First-principles data

With PBEsol, we obtain for SrMg2InO (No. 123) a volume of 20.3 Å³ per atom.
Calculations on TiNb (P-3m1) (4 + 4 superlattice) with MS-B86bl yield a volume of 17.9 Å³ per atom.
With PET-OMat-S (machine-learned potential), we obtain for ordered Hf1.5Ti1.5Au (No. 51) (2:2 superlattice) a volume of 19.1 Å³ per atom.
With rev-vdW-DF2, we obtain for LuScH2Br4 (P-3m1) (2 + 2 superlattice) a volume of 20.1 Å³ per atom.
Calculations on In4HgSeTeS (No. 10) (1:1 superlattice) with PET-MAD-S 1.6 (machine-learned potential) yield a volume of 26.0 Å³ per atom.
With PET-MAD-S 1.6 (machine-learned potential), we obtain for YOs2 (No. 227) a volume of 17.9 Å³ per atom.
With SevenNet-0 (machine-learned potential), we obtain for Sr2CaMgPb2 (Pmc21) (1 + 1 superlattice) a volume of 34.0 Å³ per atom.
With PET-OMAD-S (machine-learned potential), we obtain for Ti2Pd3Pt3 (R-3m) (1 + 1 superlattice) a volume of 14.6 Å³ per atom.
With OFR2, we obtain for MnCoFe2 (No. 123) (1:1 superlattice) a volume of 11.0 Å³ per atom.
Calculations on Ca2MoSeO8 (No. 82) (1:1 superlattice) with PBEsol yield a volume of 12.6 Å³ per atom.
With r2SCAN, we obtain for Hf2HgN (P63/mmc) a volume of 16.6 Å³ per atom.
Calculations on Li2CaPH (No. 63) with PBEsol yield a volume of 14.5 Å³ per atom.
With SevenNet-0 (machine-learned potential), we obtain for HfZr2N (No. 36) a volume of 18.3 Å³ per atom.
Calculations on NbMoCN (No. 164) (2:2 superlattice) with PET-OMat-S (machine-learned potential) yield a volume of 10.9 Å³ per atom.
Calculations on Y2CuInC (No. 123) with SevenNet-0 (machine-learned potential) yield a volume of 20.5 Å³ per atom.
With r2SCAN, we obtain for MgZn3Hg2TeSSe4 (No. 8) (2:2 superlattice) a volume of 25.8 Å³ per atom.